Q: What does DFT-r2SCAN give for Cd4BeMgS6 (Cm, monoclinic)?
A: The calculated band gap is 2.36 eV.

Task: estimate the r2SCANh result for Ge2SeTe (Cm, monoclinic).
Answer: calculated band gap 1.07 eV

Q: What does GW (G₀W₀@HSE06) give for ZnH12TeO9 (R3, rhombohedral)?
A: The calculated band gap is 7.03 eV.

Q: What does MS2 give for rutile HfO2 (P42/mnm)?
A: The calculated band gap is 4.17 eV.
Experiment gives HfO2 (amorphous) a band gap of 5.7 eV (electron energy loss spectroscopy).